Cd2ZnSSe2 in Cmc21, +1.2% uniaxial strain along [100]; r²SCAN; hole mass (harmonic mean over directions) 0.331 m_e; energy relative to the unstrained cell 0.508 meV/atom; uniaxial stress, positive in tension 0.665 GPa
low cristobalite (SiO2), applied [001]–[110] shear of +3%; rSCAN; hole mass (harmonic mean over directions) 1.877 m_e; energy relative to the unstrained cell 3.074 meV/atom; shear stress 2.285 GPa
PSF3 in Pmn21, No. 31, at 4 gigapascals; r²SCAN+D3(BJ); hole mass (harmonic mean over directions) 1.495 m_e
pyrite PtN2, +1% uniaxial strain parallel to [001]; LAK (remark: doubtful); hole mass (harmonic mean over directions) 0.267 m_e
Hf4ZrS10 in C2/m, No. 12; rev-vdW-DF2; hole mass (harmonic mean over directions) 0.708 m_e
C6H12Se2 in P-1, No. 2, at 2 gigapascals; HSE06+D3 (remark: doubtful); hole mass (harmonic mean over directions) 3.159 m_e
CsSe3Cl in R3m, No. 160; AM05 (remark: doubtful); hole mass (harmonic mean over directions) 3.227 m_e
Sn2Zr2S7Se in P3m1, No. 156; r²SCAN+D3(BJ); hole mass (harmonic mean over directions) 0.339 m_e; median energy of the optical transitions 5.048 eV
SrSc2HfO6 in R-3; LAK (remark: doubtful); hole mass (harmonic mean over directions) 2.933 m_e
alpha-AgGaO2 in R-3m, No. 166, -0.8% uniaxial strain parallel to [0001]; TASK (remark: doubtful); hole mass (harmonic mean over directions) 0.736 m_e
Cs4K2SbP in P-6m2, No. 187; r²SCAN (remark: doubtful); hole mass (harmonic mean over directions) 1.544 m_e
rocksalt RbF in Fm-3m, No. 225, +1% uniaxial strain parallel to [001]; WC (remark: doubtful); hole mass (harmonic mean over directions) 2.728 m_e
CdGa4P4S in R3m; GGA-PBEsol; hole mass (harmonic mean over directions) 0.231 m_e
Ag3TiF7 in R3m, No. 160; GGA-PBEsol (remark: doubtful); hole mass (harmonic mean over directions) 3.167 m_e
BaSr2CaSn2Ti2O12 in R3m; GGA-PBEsol; hole mass (harmonic mean over directions) 1.162 m_e
Ca2ZrTiO6 in P4/mmm; r²SCAN (remark: doubtful); hole mass (harmonic mean over directions) 1.461 m_e
Cs2RbTaS2Se2 in Ccc2, No. 37; r²SCAN; hole mass (harmonic mean over directions) 1.910 m_e; energy relative to the Fmm2 order -8.855 meV/atom
C4H10Se in P21, at 4 GPa; optB88-vdW; hole mass (harmonic mean over directions) 3.998 m_e
cubic CaSiO3 perovskite in Pm-3m, No. 221; N12; hole mass (harmonic mean over directions) 0.916 m_e
AgAlS2 in R3m; TASK; hole mass (harmonic mean over directions) 0.681 m_e; median energy of the optical transitions 7.484 eV
C6N6Te3 in P21/m; HSE06+D3(BJ); hole mass (harmonic mean over directions) 0.626 m_e
Al2Ga3N3As2 in C2, No. 5, under biaxial strain of -1.5% in the (001) plane; GGA-PBEsol; hole mass (harmonic mean over directions) 1.255 m_e; energy relative to the unstrained cell 4.600 meV/atom; mean in-plane stress, positive in tension -3.347 GPa
Zn2CdSe3 in Cmc21, No. 36; r²SCAN; hole mass (harmonic mean over directions) 0.315 m_e
PdGeTe3 in C2/m, No. 12; r²SCAN+rVV10 (remark: doubtful: the gap is so narrow that the bands may be inverted); hole mass (harmonic mean over directions) 0.622 m_e
SiHBr3 in P63, No. 173; GLLB-SC; hole mass (harmonic mean over directions) 2.714 m_e
HgZn3S4 in R3m; GAM; hole mass (harmonic mean over directions) 0.507 m_e
BaSrSn4O6 in Amm2, No. 38; optB88-vdW; hole mass (harmonic mean over directions) 0.295 m_e
AlSnSb in P-3m1, No. 164; r²SCAN+rVV10; hole mass (harmonic mean over directions) 0.102 m_e
TlAuS2 in Cmcm, No. 63; WC; hole mass (harmonic mean over directions) 1.121 m_e
Na2AgTlF6 in R3, No. 146; GLLB-SC (remark: doubtful); hole mass (harmonic mean over directions) 5.391 m_e
As2SO2 in C2, No. 5, under biaxial strain of +3% in the (001) plane; GLLB-SC; hole mass (harmonic mean over directions) 1.325 m_e
Li2MgCl2Br2 in Cmmm; LDA (remark: doubtful); hole mass (harmonic mean over directions) 0.757 m_e